Computed values

monoclinic CoNiTe$_{4}$ [No. 10]
functional: r²SCAN+rVV10
imaginary part of the interband dielectric function at 3 eV: 11
imaginary part of the interband dielectric function at 5 eV: 6.6

triclinic Cl$_{2}$CrF$_{2}$Na$_{2}$ [No. 2]
functional: r²SCAN+U
average electron effective mass: 2.50 m₀

monoclinic C$_{9}$H$_{9}$CrNO$_{7}$ [No. 9]
functional: r²SCAN+rVV10
formation energy per atom: -0.55 eV/atom

tetragonal As$_{2}$Ca$_{2}$Te [No. 139]
functional: r²SCAN+rVV10
perceptual lightness L*: 82
color coordinate a*: -5
CIELAB b*: 40
CIELAB chroma: 40

orthorhombic Cs$_{2}$InP$_{2}$Rb [No. 72]
functional: r²SCAN+rVV10 shifted to the HSE06 gap
theoretical absorption threshold measured from the band-gap energy: 0.27 eV
direct absorption onset at α = 10 μm⁻¹: 2.44 eV
direct optical absorption coefficient α at λ = 589 nm: 4.9 per μm
η$_{max}$ of an ideal 0.5 μm thick solar cell (direct transitions only): 22.3 %

Y2Pt5Cu5 [Pmmm]
functional: DFT (r2SCAN)
real part ε$_{1}$ of the complex permittivity for 633 nm light: -4.0
imaginary part of the dielectric function at 633 nm: 26

tetragonal BaN$_{2}$Ti [No. 129]
functional: DFT (r2SCAN)
conduction-band effective mass parallel to the ab plane: 0.22 m₀

monoclinic Ga$_{6}$In$_{5}$ [No. 12]
functional: DFT (r2SCAN)
C$_{abs}$/V of a small sphere in water (400–700 nm): 4.2 μm²/μm³
C$_{abs}$/V of a small sphere in water (700–1350 nm): 1.2 μm²/μm³

cubic FeH$_{6}$Sr$_{2}$ [No. 225]
functional: r²SCAN + SOC
depth of the split-off band below the valence-band maximum: 0.050 eV
valence-band spin splitting: 0.00 meV
α (VB spin splitting): 0.00 eV Å
conduction-band spin splitting: 0.00 meV
SOC-induced spin-splitting parameter α (conduction band): 0.00 eV Å

Fe2RhPt6 [C2/m]
functional: DFT (r2SCAN)
net magnetization: 1.03 Bohr magnetons per atom

monoclinic NNi$_{2}$Sn$_{2}$Sr$_{2}$ [No. 12]
functional: DFT (r2SCAN)
bulk modulus: 49 GPa

Mn4Te3Se [P-6m2]
functional: DFT (r2SCAN)
average partial charge on manganese by Bader partitioning: 1.04 e
average partial charge on tellurium by Bader partitioning: -1.00 e
average partial charge on selenium by Bader partitioning: -1.15 e

orthorhombic Ni$_{5}$Zn [No. 65]
functional: DFT (r2SCAN)
volume dependence of the magnetic moment, ∂ln m/∂ln V: 1.19
incompressibility K: 199 GPa

monoclinic O$_{19}$Sr$_{8}$V$_{6}$ [No. 5]
functional: r²SCAN+U
average atomic basin volume of strontium from Bader analysis: 16.0 Å^3
average atomic basin volume of vanadium from Bader analysis: 7.4 Å^3
average atomic basin volume of oxygen from Bader analysis: 13.2 Å^3

cubic Cr$_{4}$GaLiS$_{8}$ [No. 216]
functional: DFT (r2SCAN)
net magnetization: 0.00 Bohr magnetons per atom

letovicite (H$_{13}$N$_{3}$O$_{8}$S$_{2}$)
functional: r²SCAN+rVV10
electron effective mass at 20° from [10$\bar{1}$]: 0.51 m₀
electron effective mass along b: 0.52 m₀
electron effective mass at 4° from [101]: 0.54 m₀

K6Po2O [P-3m1]
functional: r²SCAN+rVV10
energy spacing of the two uppermost valence bands: 0.00 eV

tetragonal AgGa$_{2}$Y$_{5}$ [No. 140]
functional: DFT (r2SCAN)
imaginary part of the interband dielectric function at 3 eV: 6.1
imaginary part of the interband dielectric function at 5 eV: 7.4

Co6ZnAl5 [Cmmm]
functional: DFT (r2SCAN)
formation energy per atom: -0.43 eV/atom

hexagonal Ca$_{5}$MnPb$_{3}$ [No. 193]
functional: DFT (r2SCAN)
Drude plasma energy ħΩ_p: 1.95 eV
Fermi-surface rms average of v$_{F}$: 3.61 ×10⁵ m/s
ρ$_{0}$ × λ: 52.5 ×10⁻¹⁶ Ω m²
minimum plasma frequency: 1.67 eV
ω$_{p}$,max: 2.41 eV
ρλ along the most favorable axis: 35.6 ×10⁻¹⁶ Ω m²

tetragonal CuTi$_{2}$ [No. 139]
functional: DFT (r2SCAN)
ρλ product along the least favorable axis: 22.9 ×10⁻¹⁶ Ω m²

hexagonal AgTiZn$_{4}$ [No. 191]
functional: DFT (r2SCAN)
average atomic basin volume of titanium from Bader analysis: 11.2 Å^3
average atomic basin volume of silver from Bader analysis: 18.9 Å^3
average atomic basin volume of zinc from Bader analysis: 15.2 Å^3

monoclinic Ag$_{8}$AuZn$_{2}$ [No. 12]
functional: DFT (r2SCAN)
shear elastic modulus: 26.1 GPa
Young's modulus (Y): 72.5 GPa
Poisson's ratio ν: 0.39
mass density: 10.7 g/cm^3
incompressibility K: 109 GPa
universal elastic anisotropy (A$_{U}$): 2.3

tetragonal NaO$_{4}$Os [No. 88]
functional: DFT (r2SCAN)
occupation n_5d per Os atom: 4.8
Os 5d-band center vs. VBM (occupied states): -7.27 eV
occupation n_2p per O atom: 4.7
O 2p-band center vs. VBM (occupied states): -4.80 eV